reduced-density amorphous InGaZnO4 (ρ = 4.75 g cm⁻³), In atom (bonded to 5 O; 3.91 Å from the defect) at interstitial H (charge -1; as H on metal; nearest metals Zn at 1.6 Å, Zn at 1.7 Å, Ga at 3.7 Å, In at 3.8 Å and Zn at 3.9 Å) | r2SCAN meta-GGA (remark: such values missed their lab check, which had only other elements; a learned potential made the glass; usually not the lowest form at this charge; includes a lasting rearrangement of the glass) | ¹¹⁵In C_Q 57 MHz | asymmetry parameter of the nuclear quadrupole interaction 0.61